Q: What does RPBE//rev-vdW-DF2 give for bond scission in adsorbed CCHCHC to give 2 CHC* on Ru(10-11) (remark: not checked against measurements)?
A: The reaction energy (each species adsorbed separately) is 0.21 eV.

Q: What does r2SCAN+rVV10 give for the reaction SiMe3(OMe) → C4H11OSi* + H* (by C-H scission; SiMe3(OMe) = methoxytrimethylsilane) on bare Mo(110) (1.12 nm² cell) (remark: not checked against measurements)?
A: The reaction energy (from the separated reactants to the adsorbed products) is -2.06 eV.